First-principles data

Task: estimate the TPSS result for monoclinic As5Ba2P (Cm, No. 8) (remark: doubtful: it includes the strain energy of another functional's geometry).
Answer: ΔH_mix relative to BaP3 (C2/m) and BaAs3 (C2/m) 9.021 meV per atom